First-principles data

## La3PdSn3Ge2 (P-62m)
GGA-PBEsol results
ΔHf: -0.81 eV per atom